crystal; system; functional; remark; BE(Mo 3d5/2) relative to the Fermi edge with single-line experimental calibration [eV]; Mo 3d5/2 CLS relative to the substrate component [eV]; initial-state part of BE(Mo 3d5/2) − BE(substrate Mo 3d5/2) [eV]; Mo 3d5/2 final-state shift vs. the substrate line [eV]
O-covered Mo(110) (0.50 ML, threefold sites, 2×1); "surface Mo atom (bonded to O and 9 Mo, and to N and 2 F of the adsorbate; 0.9 Å below the adsorbate-free surface's top heavy atom) beside reacted NF3 (split into N (on Mo) and 3 × F (on Mo)), at a coverage of 0.89/nm²"; r²SCAN ΔSCF on r²SCAN+rVV10 geometries; "its lab check passed, but had no case like this; other products may be lower"; 228.65; 0.76; 0.82; -0.06